Simulation summary

compound; symmetry; case; method; remark; volume [Å³/atom]
orthorhombic RhCu2Al4; No. 65; under biaxial strain of +1% in the (001) plane; PET-OMat-S (machine-learned potential); -; 14.7
β-oxygen (O); -; external pressure of 1.5 GPa; LDA; doubtful: the pseudopotential, basis or grid may have caused an error; 13.2
trigonal Al3VC2P2; No. 164; -; PET-MAD-S 1.6 (machine-learned potential); -; 11.8
orthorhombic BaSrPbF6; No. 44; +2% axial strain in the [100] direction; r²SCAN; -; 17.8